Simulation summary

[r2SCAN+rVV10] CaZnPCl (space group P63mc): formation enthalpy = -1.48 eV per atom